- Al2AsSb (Pmc21): DFT-PBEsol (remark: without LO-TO splitting) maximum zone-center phonon frequency (no LO-TO splitting) 347 cm⁻¹
- BiSiTe3 (P-31m, #162): r²SCAN+D3(BJ) elastic constant C33 24.24 GPa, elastic constant C44 8.27 GPa, Poisson's ratio (Hill) 0.267
- CrFeGeRu (R3m, #160), neutral chromium-on-iron antisite, periodic cell with 32 atoms: DFT-PBEsol avg. 1NN radial relaxation around the defect (+ outward, − inward) -0.015 Å, greatest distance moved by any host atom 0.053 Å
- MoSTe (Imm2, #44), nanosheet, thickness of 2 layers: DFT (r2SCAN) E_vac − E_CBM 4.03 eV
- Cl3FH2Na6 (Cm, #8): DFT-PBEsol arithmetic mean of the Voigt and Reuss shear moduli 14.11 GPa, Young's modulus (Voigt–Reuss–Hill average) 35.56 GPa, highest zone-center phonon frequency of the computed cell 733.4 cm⁻¹, ΔE_mix vs. P-3m1 Na3HF2 and P-3m1 Na3HCl2 27.42 meV/atom, Poisson's ratio (Hill) 0.260, vL (polycrystal) 4.612 km/s
- HfPbS2Te2, sheet: WC density of states within about 0.4 eV of the Fermi energy 0.531 states/eV per atom
- Ta3W5C3N5 (Pm), neutral N vacancy (site 4 of 5), 32-atom cell: DFT (r2SCAN) avg. 1NN radial relaxation around the defect (+ outward, − inward) -0.170 Å, greatest distance moved by any host atom 0.606 Å
- CaMgGa2 (P4/mmm): PBEsol+SOC density of states within about 0.4 eV of the Fermi energy 0.333 states/eV per atom